When Sb on Ni's site in Ni (space group Fm-3m) is calculated with DFT (PBEsol), the local magnetic moment on the solute atom is 0.0 Bohr magnetons and the defect-induced change in total magnetic moment is -3.4 Bohr magnetons.